Compound  System  Theory  Remark  Shortest zirconium–carbon distance, from the molecule to an inhibitor [Å]  z-position of the precursor Zr relative to the top heavy atom of the undisturbed layer [Å]  sum of the Bader net atomic charges over the adsorbed molecule [e]
amorphous HfO2 with 6.7 OH per nm²  ZrCl4 adsorbed on a full inhibitor layer of aniline (bound by aniline + OH* → C6H6N* + H2O; 4.2 per nm²), 1.19 nm² cell  r2SCAN+rVV10  one patch of a glass that a learned potential made  2.77  0.4  -0.09